Computed values

rhombohedral SrIr3 [R-3m]; r²SCAN; plasma frequency ωp 2.89 eV; Fermi velocity vF (rms) 2.42 ×10⁵ m/s; resistivity–mean free path product (ρλ) 16.2 ×10⁻¹⁶ Ω m²; ħω_p,min 2.59 eV; Drude plasma energy (maximum over directions) 3.03 eV; ρλ product along the best axis 15.3 ×10⁻¹⁶ Ω m²